Simulation summary

Formula & Method & Remark & Thermochemical threshold at 0 K [eV] \\
\hline
gas-phase dissociative ionization e⁻ + MoCl3(OMe) → MoCl2(OMe) + Cl⁺ + 2 e⁻ & PBE0-D3(BJ)//ωB97X-D3(BJ) & not checked against measurements & 16.37 \\